Calculated properties

hydrogen interstitial near the interface between orthorhombic HfO2(100) and amorphous SiO2, depth 4.0 Å in o-HfO2 (from interface 2), 1 O neighbours at q = +1, 3 Hf neighbours at q = -2 by r²SCAN (remark: one site in one model; shallow levels aren't counted) → lowest-formation-energy charge state at the VBM of orthorhombic HfO2 1 e, favored charge state at E_F = E_C of orthorhombic HfO2 -1 e